Calculated properties

Crystal; Symmetry; System; Method; Remark; Result
Ba2ZnN2; I4/mmm; nitrogen vacancy defect; r²SCAN with HSE06 band edges; further charges may be stable; "(1+/0) defect level above the top of the valence band 1.26 eV; (1+/0) defect level below the bottom of the conduction band 0.01 eV"
BaGe2P2; P42mc; hydrogen interstitial; r²SCAN with HSE06 band edges; -; "(1+/1−) defect level above the top of the valence band 0.94 eV; (1+/1−) defect level below the bottom of the conduction band 0.32 eV"
ZnGeAsP; Cc; hydrogen interstitial; HSE06 hybrid DFT; -; "(1+/1−) defect level above the top of the valence band 1.04 eV; (1+/1−) defect level below the bottom of the conduction band 0.57 eV"
SiO2 (silica); I-42d; nitrogen at the oxygen position; HSE06 hybrid DFT; -; "(1+/0) defect level above the top of the valence band 1.21 eV; (1+/0) defect level below the bottom of the conduction band 6.50 eV; (0/1−) defect level above the top of the valence band 3.98 eV; (0/1−) defect level below the bottom of the conduction band 3.73 eV"